Calculated properties

* gaseous ZnCl2(py), name: dichloro(pyridine)zinc: binary-encounter-Bethe (BEB) theory on Hartree-Fock orbitals with an ωB97M-V threshold (remark: not checked against measurements) total electron impact ionisation cross-section at 12 eV 0.685 Å², total electron impact ionisation cross-section at 15 eV 3.14 Å²
* extra Co atom in organosilicate glass (SiCOH) whose bridges are one-quarter CH<sub>2</sub>, q = 0 e, averaged over the simulation cells: r²SCAN+rVV10 on r²SCAN geometries (remark: not checked against measurements; the glass is a bond-switching model; an electronic state is unsure) barrier to diffuse 10 Å from its lowest-energy site 1.94 eV
* hexagonal La2O3 (P-3m1), C on O's site, net spin 1 μB at charge +1 and 2 μB at charge 0, in a metastable form at charge +1: hybrid DFT (HSE06) (remark: one charge is never the lowest (negative U); a lower electronic state was found; the host also self-traps holes; such values missed their lab check) emission bandwidth at 0 K for hole capture by a center of charge 0 0.40 eV
* non-crystalline In-Zn oxide of metal composition In:Zn = 1:3, O atom (bonded to 3 In and 1 Zn at 2.08 to 2.23 Å), pristine structure from quench run 6: DFT (r2SCAN) (remark: such values missed their lab check; a learned potential made the glass) C_Q (e²qQ/h) of ¹⁷O -2.01 MHz, EFG tensor asymmetry 0.19
* baddeleyite (ZrO<sub>2</sub>), Tc<sub>Zr</sub>, M<sub>tot</sub> = 2 μ_B at q = -1, M<sub>tot</sub> = 1 μ_B at q = -2: hybrid DFT (HSE06) (remark: the spin is unsure) configuration coordinate displacement ΔQ for the -1/-2 transition 1.55 amu^½ Å, maximum atomic displacement between charge states -1 and -2 0.12 Å
* unsupported orthorhombic GeO<sub>2</sub>(001) film (α-PbO<sub>2</sub> type, Pbcn, 4 cation layers), indices based on a 4.3 × 5.3 × 4.8 Å unit cell, bare surfaces: one-shot HSE06 on r²SCAN+rVV10 orbitals and geometries (remark: not checked against measurements; the k-mesh can miss a band edge) energy from the valence band maximum to the vacuum level (average of both surfaces) 10.02 eV, theoretical bandgap (counting any surface states) 4.71 eV
* non-crystalline In-Zn oxide of metal composition In:Zn = 2:1, O atom (bonded to 4 In; 3.02 Å from the defect) at an O vacancy holding one H (charge +1; as H on metal; the missing O was bonded to 4 In and 1 Zn; nearest metals Zn at 2.1 Å, In at 2.3 Å, In at 2.3 Å, In at 2.5 Å and In at 2.7 Å): HSE06 on r²SCAN geometries (remark: such values missed their lab check; a learned potential made the glass) C_Q (e²qQ/h) of ¹⁷O 3.19 MHz
* Rh at the Cu(111)/Ru(0001) coincidence interface, 1 solute per 0.72 nm², 13:12 surface unit cell match, twist angle 16.1°, Ru strain -2.7% and -2.7%: DFT (r2SCAN) (remark: this method missed its lab check; an idealized interface, with no sites tried inside the Ru; the conductor would break within itself first) Δ(2γ_int) per solute atom in the Rice-Wang model, solute on the Ru fracture surface (negative = embrittling) 1.00 eV, W<sub>sep</sub>(segregated) − W<sub>sep</sub>(clean), solute on the Ru free surface 0.22 J/m2
* polar orthorhombic (Pca21) HfO<sub>2</sub> with Na on 6.25% of the cation sites and compensating vacancies on 4.69% of the O sites, stress-free, one Hf<sub>30</sub>Na<sub>2</sub>O<sub>61</sub> SQS, most favourable unconstrained ferroelectric reversal path identified in a cell of 32 f.u.: HSE06 on r²SCAN+rVV10 geometries theoretical bandgap (at the transition state) 5.71 eV
* aqueous-phase OH⁻ attack cleaving the Nb–N linkage of the NbO(OH)2-NHNbO(OH)2 cluster representing an oxidized niobium nitride surface, hydrolysis reaction, 3 additional explicit waters, etchant concentration 1 mol/L: r²SCAN-D4/SMD//B3LYP-D4 (remark: this method missed its lab check; the metal has fewer neighbors than in many solids, so may react far more easily than its film; the metal may hold too few waters; ωB97M-V's barriers on metals are below measured ones; forms with a further bridge, which can be much lower, were left out) activation free energy at 25 °C (largest rise from the reactants or any earlier minimum) 25.4 kJ mol⁻¹, log10 of the Eyring rate constant per bond (s⁻¹) at 25 °C and 1 M etchant 8.3
* glassy LaAlO<sub>3</sub>, reaction La-O + CH3OH → La-OCH3 + H-O of one molecule with one La-O bond, at one 2.79 Å bond picked for a low transition state, with the attacked La bonded to 6 O, and the leaving O to 4 La at angles of 87°, 127° and 130° to the bond, before the molecule comes: r²SCAN+rVV10 (remark: a learned potential made the glass) Bader charge on La at the site of attack 2.12 e, leaving O Bader charge -1.36 e
* non-crystalline In-Zn oxide of metal composition In:Zn = 1:2, In atom (bonded to 6 O; 3.78 Å from the defect) at an O vacancy holding two H (charge 0; as two H on metals; the missing O was bonded to 2 In and 2 Zn; nearest metals Zn at 1.9 Å, In at 2.4 Å, Zn at 2.6 Å, In at 2.8 Å and Zn at 3.0 Å): DFT (r2SCAN) (remark: not checked against measurements; a learned potential made the glass; with the core hole its sign may differ) In 1s binding energy shift in the initial-state approximation, relative to the In mean in the pristine film 0.02 eV, initial-state In 1s core-level shift (CLS) from the same atom's binding energy in the pristine structure 0.05 eV
* F⁻ attack on a Si(GeH<sub>3</sub>)(OH)<sub>2</sub>-GeH<sub>3</sub> cluster representing SiGe with Si–Ge bond rupture in aqueous medium, 1 M etchant, no further explicit water, associative path: ωB97M-V/SMD//B3LYP-D4 (remark: this method missed its lab check; with so few waters the barrier may be far off; ωB97M-V's barriers for Ge and SiGe are far above those from measured etch rates) activation free energy at 25 °C (largest rise from the reactants or any earlier minimum) 17.5 kJ mol⁻¹, log10 of the Eyring rate constant per bond (s⁻¹) at 25 °C and 1 M etchant 9.7
* amorphous phase of In-Ga-Zn-O with 2:1:2 cation stoichiometry, O atom (bonded to 2 In, 1 Ga and 1 Zn; 3.11 Å from the defect) at an O vacancy holding one H (charge +1; as H on metal; the missing O was bonded to 2 In and 1 Zn; nearest metals In at 2.0 Å, Zn at 2.1 Å, In at 2.1 Å, Zn at 2.9 Å and Ga at 3.6 Å): LAK on r²SCAN geometries (remark: such values missed their lab check; a learned potential made the glass) C_Q (e²qQ/h) of ¹⁷O 3.65 MHz
* CH<sub>3</sub>C(CH<sub>2</sub>)NH<sub>2</sub>* on Pt(111): rev-vdW-DF2 (remark: this method missed its lab check on binding energies) harmonic free energy of adsorption at 10 Pa and 200 °C -0.56 eV, harmonic free energy of adsorption at 10 Pa and 300 °C -0.25 eV, harmonic free energy of adsorption at 10 Pa and 400 °C 0.05 eV
* substitutionally Sb-doped MgZnO<sub>2</sub> (Pmc21, 6.25% of Mg sites, 1.3×10²¹ cm⁻³), ordered alloy host, neutral dopants in a periodic supercell, lattice fixed at undoped r2SCAN values, C<sub>s</sub> site, without spin-orbit coupling: DFT (r2SCAN) (remark: not checked against measurements; another form is close in energy, and other methods may prefer it; the mass is rough, as the band is strongly mixed) band velocity at the Fermi surface normalized to the undoped band's (corrected for the dopant array's band folding) 0.73